Formula	System	Functional	Fe 3d component of the MO hosting the attached electron after anion rearrangement [%]	C 2p component of the MO hosting the attached electron after anion rearrangement [%]	C 2s component of the MO hosting the attached electron after anion rearrangement [%]	O 2p component of the MO hosting the attached electron after anion rearrangement [%]	Fraction of the rearranged anion's excess-electron orbital lying outside the occupied free-atom shells [%]	Square root of the mean-square radius of the rearranged anion's excess-electron orbital [angstrom]
gaseous Fe(CO)3(NCMe)	name: (acetonitrile)tricarbonyliron	ωB97M-V//ωB97X-D3(BJ)	67	11	10	4	4	1.4